Simulation summary

In4AlP5 (R3m, No. 160) | PET-OMat-S (machine-learned potential) | volume 25.2 Å³ per atom